Relaxed structures from a DFT study of the gas-phase protolysis Sn(N(CH3)2)4 + CH3OH → Sn(N(CH3)2)3(CH3O) + HN(CH3)2

They can include metastable forms and fragments. Learned potentials proposed many of the starting structures.

A free molecule (7 C, 21 H, 3 N, 1 O and 1 Sn atoms, singlet), relaxed in ωB97X-D3(BJ):
33
pbc="F F F"
Sn 0.066 0.15 0.297
C -2.453 -1.225 1.159
H -3.064 -0.595 1.838
H -3.123 -1.996 0.733
H -1.692 -1.738 1.767
N -1.822 -0.455 0.106
C -2.75 0.281 -0.728
H -2.206 0.871 -1.482
H -3.385 0.978 -0.144
H -3.429 -0.409 -1.266
C 0.386 -0.19 -2.655
H -0.52 -0.792 -2.482
H 1.233 -0.889 -2.818
H 0.238 0.37 -3.598
N 0.608 0.721 -1.549
C 1.806 1.526 -1.695
H 2.727 0.916 -1.811
H 1.73 2.177 -2.587
H 1.94 2.177 -0.817
C 1.173 -2.574 0.597
H 2.029 -2.618 -0.108
H 0.254 -2.801 0.031
H 1.313 -3.385 1.335
N 1.05 -1.294 1.27
C 2.219 -0.933 2.053
H 2.378 -1.672 2.861
H 2.075 0.052 2.52
H 3.15 -0.898 1.45
C -0.415 2.881 1.129
H -0.259 3.249 0.097
H -0.128 3.688 1.824
H -1.497 2.69 1.261
O 0.366 1.737 1.414

The products' complex (9 C, 28 H, 4 N, 1 O and 1 Sn atoms, singlet), relaxed in ωB97X-D3(BJ):
43
pbc="F F F"
Sn 0.128 0.175 -0.112
C -2.12 -1.854 0.046
H -2.878 -1.74 0.852
H -1.269 -2.414 0.463
H -2.583 -2.489 -0.736
N -1.678 -0.598 -0.503
C -2.712 0.195 -1.122
H -2.281 1.102 -1.576
H -3.497 0.516 -0.403
H -3.222 -0.366 -1.931
C 1.931 1.315 -2.229
H 2.277 1.829 -1.318
H 1.897 2.071 -3.04
H 2.713 0.577 -2.512
N 0.638 0.705 -2.016
C 0.184 -0.049 -3.162
H 0.917 -0.821 -3.486
H 0.009 0.612 -4.035
H -0.76 -0.564 -2.934
C -0.357 -1.117 3.076
H -0.477 -0.929 4.159
H 0.617 -1.582 2.883
H -1.136 -1.825 2.763
N -0.481 0.112 2.29
C -1.788 0.755 2.454
H -2.018 0.962 3.515
H -2.57 0.1 2.047
H -1.793 1.7 1.895
C 2.652 -0.73 1.173
H 3.39 -0.198 0.536
H 3.186 -1.569 1.66
H 2.345 -0.029 1.965
N 1.499 -1.218 0.438
C 1.887 -2.092 -0.658
H 2.562 -1.607 -1.394
H 0.996 -2.441 -1.205
H 2.408 -2.986 -0.268
C 0.224 3.175 -0.059
H -0.631 3.742 0.357
H 1.121 3.817 0.014
H 0.025 2.99 -1.129
O 0.418 1.984 0.669
H 0.226 0.783 2.573

The reactants' complex (9 C, 28 H, 4 N, 1 O and 1 Sn atoms, singlet), relaxed in ωB97X-D3(BJ):
43
pbc="F F F"
Sn 0.342 0.175 -0.462
C -1.032 -0.636 -2.967
H -1.471 -1.519 -3.468
H -1.612 0.251 -3.297
H -0.001 -0.52 -3.336
N -1.043 -0.813 -1.525
C -2.388 -0.909 -0.981
H -2.894 -1.817 -1.36
H -3.022 -0.04 -1.25
H -2.366 -0.966 0.117
C 0.31 -2.072 1.443
H 0.035 -2.451 2.444
H 1.321 -2.461 1.208
H -0.395 -2.497 0.713
N 0.245 -0.613 1.417
C 1.192 -0.014 2.354
H 0.937 -0.299 3.391
H 1.151 1.084 2.287
H 2.238 -0.33 2.167
C -0.844 2.691 0.621
H -1.818 2.784 0.098
H -1.003 2.047 1.498
H -0.569 3.697 0.989
N 0.209 2.165 -0.235
C 0.412 2.969 -1.429
H 1.188 2.522 -2.07
H -0.51 3.079 -2.038
H 0.747 3.987 -1.155
C 2.389 -1.484 -1.878
H 2.995 -1.447 -2.803
H 2.964 -2.072 -1.132
H 1.466 -2.04 -2.104
N 2.076 -0.145 -1.415
C 3.247 0.618 -1.028
H 2.953 1.602 -0.632
H 3.909 0.789 -1.899
H 3.853 0.108 -0.251
C -2.771 -1.09 3.184
H -3.758 -0.839 3.602
H -2.903 -1.95 2.498
H -2.122 -1.416 4.02
O -2.267 0.052 2.525
H -1.391 -0.179 2.139
